Computed values

[HSE06] Ge vacancy near the interface of SiO2 on relaxed Si0.75Ge0.25(001), 7.9 Å into the Si0.75Ge0.25 from interface 1, at a site bonded to 1 Ge + 3 Si (remark: one site in one model; not converged with the cell's size; this method missed its lab check; includes rebonding): position of the vertical -1 → -2 level above the top of the valence band of Si0.75Ge0.25 = 1.06 eV, Franck-Condon shift in the final state of the -1 → -2 charge transition = 0.26 eV, position of the vertical -2 → -1 level above the top of the valence band of Si0.75Ge0.25 = 0.54 eV, Franck-Condon shift in the final state of the -2 → -1 charge transition = 0.27 eV, configuration coordinate displacement ΔQ for the -1/-2 transition = 3.6 amu^½ Å